Simulation summary

Compound & System & Method & Remark & Result \\
\hline
amorphous InGaZnO$_{4}$ with an OH coverage of 6.9 nm⁻² & etch step *Zn + *OH + HF(g) + NH3(g) → *Zn-F + H2O(g) + NH3(g) (HF turning OH into H2O, with NH3 as the proton's relay, with its F going to Zn), periodic surface cell, 1.16 nm² in area & r2SCAN+rVV10 & not checked against measurements; a better way to the gas may need less; a higher saddle may lie on the way; one patch of a glass that a learned potential made; the saddle covers only a later part of the step; the surface is metastable, as it has a lower form & effective barrier including desorption, defined as the largest rise from any state to a later state 2.10 eV \\
SiO$_{2}$(101) surface (α-cristobalite) bearing 4.9 OH/nm² as single silanols & reaction O-Sb(NMe2)2* + H2O → O-Sb(NMe2)(OH)* + HNMe2 (co-reactant's ligand exchange; following O-H* + Sb(NMe2)3 → O-Sb(NMe2)2* + HNMe2; the grafted Sb is bonded to one O of the surface), slab model with a 1.63 nm² lateral cell & r2SCAN+rVV10 & this method missed its lab check on barriers; a higher saddle may lie on the way; other bonds change too; the saddle covers only a later part of the step & energetic span of the reaction path, desorption included (largest rise from any state to a later one) 0.45 eV \\
H-terminated Ge(110) (one H per surface Ge atom) & etch step (*Ge)(*GeH)2Ge• + FNO(g) → (*Ge)(*GeH)2GeF + NO(g) (the dangling bond taking F from FNO), simulation box with 1.36 nm² in-plane area & HSE06-D3(BJ)//r2SCAN+rVV10 & this method missed its lab check on barriers; a lower path may exist; no saddle was found; semilocal DFT tends to lower or remove radicals' barriers & overall reaction barrier, taken as the greatest climb from any state to a later one on the energy profile including desorption 0.12 eV \\
β-ZrF4(-111) & ligand transfer F* + Al(C2H5)3 → C2H5* + AlF(C2H5)2, which hands C2H5 to a top Zr atom (originally bonded to 6 F), 1.80 nm² cell & HSE06-D3(BJ)//r2SCAN+rVV10 & r2SCAN+rVV10 missed its lab check on barriers; a higher saddle may lie on the way; a lower path may exist; a more strongly bound state lies off this path & effective barrier including desorption, defined as the largest rise from any state to a later state 1.15 eV \\
outward diffusion of N at the Mo(100) surface & the most weakly bound atom of an adsorbed layer of 5.0 N atoms/nm² (4 per cell), with the others left on the surface, from its most stable site 2.15 to 4.3 Å deep to that up to 2.15 Å deep & BEEF-vdW on rescaled rev-vdW-DF2 geometries & not checked against measurements & overall electronic energy barrier (w/o ZPVE) 1.94 eV \\
chlorine in-diffusion at Rh(110) & 1.6 Cl/nm², surface → subsurface (2.15–4.3 Å), most stable sites & rev-vdW-DF2 & not checked against measurements; a lower route may have been missed & overall electronic energy barrier (w/o ZPVE) 7.88 eV; ZPE correction to E$_{a}$ 0.02 eV; pre-exponential factor k$_{0}$ of the rate coefficient at 300 °C 6.6e+11 s⁻¹ \\
amorphous Ta$_{2}$O$_{5}$ with 4.7 OH/nm² & reaction O-H* + O-Ti(OiPr)3* → (O)2Ti(OiPr)2* + iPrOH (later ligand exchange; following O-H* + Ti(OiPr)4 → O-Ti(OiPr)3* + iPrOH; the grafted Ti is bonded to two O and one OH of the surface), slab model with a 1.27 nm² lateral cell & RPBE//r2SCAN+rVV10 & r2SCAN+rVV10 missed its lab check on barriers; one patch of a glass that a learned potential made; the path ends above the lowest product, and the step's own rise may be far lower & energetic span of the reaction path, desorption included (largest rise from any state to a later one) 0.62 eV \\
inward diffusion of P at the Si-terminated NbSi2(10-12) surface & 1.0 P atoms/nm², from its most stable site on the surface to that up to 2.15 Å deep & BEEF-vdW on rescaled rev-vdW-DF2 geometries & not checked against measurements; the saddle leads to a state with a displaced host atom & overall electronic energy barrier (w/o ZPVE) 3.67 eV \\
B out-diffusion at Sc-terminated ScSi(010) & a, b, c with c < a < b, 1.7 atoms of B per nm², segregation from the most stable site ≤ 2.15 Å deep to the most stable surface site & BEEF-vdW on rescaled rev-vdW-DF2 geometries & not checked against measurements; run without spin, though it may be magnetic; metastable, as a structure with a displaced host atom lies over 1 eV lower & overall electronic energy barrier (w/o ZPVE) 0.48 eV \\
nitrogen in-diffusion at Ru(10$\bar{1}$1) & 1.5 N nm⁻², initial state: lowest-energy site ≤ 2.15 Å deep, final state: lowest-energy site 2.15–4.3 Å deep & r2SCAN+rVV10 on rescaled rev-vdW-DF2 geometries & the same calculation in rev-vdW-DF2 missed its lab check & overall electronic energy barrier (w/o ZPVE) 1.94 eV \\
diffusion of subsurface N toward the Al/Ru-terminated RuAl(110) surface & most weakly bound atom of a 5.3 atoms/nm² N adlayer (4 per cell), the rest remaining adsorbed, from its most stable site at a depth of 2.15–4.3 Å to its most stable subsurface site within 2.15 Å of the surface & r2SCAN+rVV10 on rescaled rev-vdW-DF2 geometries & not checked against measurements; the slab may have a lower magnetic state & overall electronic energy barrier (w/o ZPVE) 2.19 eV \\
fluorinated m-HfO$_{2}$($\bar{1}$11), F areal density 18.3 × 10¹⁴ cm⁻² & ligand transfer F* + In(CH3)3 → CH3* + InF(CH3)2, which hands CH3 to a top Hf atom (originally bonded to 5 F and 3 O), periodic surface cell, 1.31 nm² in area & HSE06-D3(BJ)//r2SCAN+rVV10 & r2SCAN+rVV10 missed its lab check on barriers; a barrierless path may exist; a lower path may exist; a more strongly bound state lies off this path; the starting site has a lower form; the surface is metastable, as it has a lower form & effective barrier including desorption, defined as the largest rise from any state to a later state 2.18 eV \\